Q: What does r²SCAN+SOC give for the neutral Si vacancy (site 4 of 5) in Nb5Mo5Si6 (space group P1, No. 1) (32-atom cell)?
A: The electronic density of states near the Fermi level (within about 0.4 eV) is 0.573 states/eV per atom.